Computed values

[DFT (r2SCAN)] amorphous InGaZnO4 of low density (4.75 g/cm³), Ga atom (neighbours O at 1.83, 1.86 and 1.89 Å; H at 1.54 Å; nearest metal Ga at 3.06 Å; 1.54 Å from the defect) at interstitial H (charge -1; as H on metal; nearest metals Ga at 1.5 Å and In at 3.3 Å) (remark: such values missed their lab check; a learned potential made the glass; usually not the lowest form at this charge): quadrupole coupling C_Q of ⁷¹Ga = -29.7 MHz, field-gradient asymmetry η = 0.57